Rh3In5GaTe [Fmm2, orthorhombic], (311) facet by r2SCAN => surface formation energy 0.96 J/m2
Co4SiP3 [Pm], (10-1) surface by r2SCAN => surface formation energy 1.82 J/m2
Mg6TiO8 [P4_332, cubic], (100) facet by r2SCAN => surface formation energy 1.06 J/m2
La2O2(CO3) [C2/c, monoclinic], (20-1) facet by r2SCAN => surface formation energy 0.88 J/m2
PbBi2O4 [C2/m, monoclinic], (130) facet by r2SCAN+rVV10 => surface formation energy 0.30 J/m2
BiNiFeSbS2 [P21], (100) surface by r2SCAN+rVV10 => surface formation energy 0.74 J/m2
Rb2MgZn2Si2H10 [C2/m, monoclinic], (100) facet by r2SCAN => surface formation energy 0.22 J/m2
K2Ta2MoTeO12 [C2, monoclinic], (10-1) facet by r2SCAN => surface formation energy 1.18 J/m2
Al8B4C3 [R-3c, rhombohedral], (10-11) facet by r2SCAN (remark: may be polar) => surface formation energy 1.85 J/m2
CdBe3Se4 [P2_1, monoclinic], (10-1) facet by r2SCAN => surface formation energy 0.43 J/m2
SrPd2Bi2 [P4/nmm], (100) surface by r2SCAN => surface formation energy 0.62 J/m2
CaPdAl6 [P4/mmm, tetragonal], (201) facet by r2SCAN => surface formation energy 1.19 J/m2
Pt7IrO15F [P3_1, trigonal], (10-11) facet by r2SCAN (remark: may be polar) => surface formation energy 1.44 J/m2
Ba3La2Bi3 [P6_3/mcm, hexagonal], (11-20) facet by r2SCAN+rVV10 => surface formation energy 0.69 J/m2
Zr5Ir3Au7 [Cm], (010) surface by r2SCAN => surface formation energy 1.43 J/m2
HgCd3Ta4O14 [C2/m, monoclinic], (010) facet by r2SCAN => surface formation energy 1.89 J/m2
Sm4Be2Al2O11 [C2], (101) surface by r2SCAN => surface formation energy 1.32 J/m2
ThC [P6_3/mmc, hexagonal], (10-10) facet by r2SCAN => surface formation energy 1.17 J/m2
SiP2O7NH3 [P3, trigonal], (11-21) facet by r2SCAN+rVV10 => surface formation energy 0.97 J/m2
AgZnAsO4 [P63], (11-20) surface by r2SCAN (remark: perhaps lowered by a distortion) => surface formation energy 0.65 J/m2
Zr24RuW7N48 [Cm], (021) surface by r2SCAN => surface formation energy 0.96 J/m2
Ni4GaSi7 [P-43m, cubic], (111) facet, no spin by PBEsol => surface formation energy 1.27 J/m2
CaAg3F6 [Cmmm, orthorhombic], (110) facet by r2SCAN (remark: may be polar) => surface formation energy 0.41 J/m2
CuZnGaSe3 [Cm, monoclinic], (010) facet by r2SCAN => surface formation energy 0.39 J/m2